Simulation summary

When Na substituting for Zr (8-fold site) in Zr3GeO8 (I-42m) (1 in 6) is calculated with GGA-PBEsol, the net spin magnetic moment per cell is 3 μ_B and the maximum site-projected spin moment is 0.302 μ_B.
When titanium-site iron (Fe_Ti) in dibarium titanate (Ba2TiO4) (P2_1/c, no. 14) (1-in-4 replacement) is calculated with PBEsol+U, the net spin magnetic moment per cell is 4 μ_B and the maximum site-projected spin moment is 3.334 μ_B.
When copper-site gold (Au_Cu) in alpha-CuI2O6 (1-in-4 replacement) is calculated with r2SCAN+rVV10, the net spin magnetic moment per cell is 2 μ_B and the maximum site-projected spin moment is 0.702 μ_B.
We ran r²SCAN on a neutral vacancy on the aluminum sublattice (V_Al) (site 2 of 4) in GaAl7N8 (Fmm2, no. 42) (48 atoms/cell) (remark: doubtful: the moment doesn't fit the electron count, so bands are partly filled on this k-mesh) and found that its net spin magnetic moment per cell is 2.778 μ_B and its maximum site-projected spin moment is 0.427 μ_B.